tetragonal Mg1 N4 Sc2 Sn1 [I-42m, no. 121] by r2SCAN+D3(BJ) => volume per atom 14.1 Å^3/atom
orthorhombic Pt2 Sn1 Sr2 [Immm, no. 71] by PET-OMat-S (machine-learned potential) => volume per atom 25.8 Å^3/atom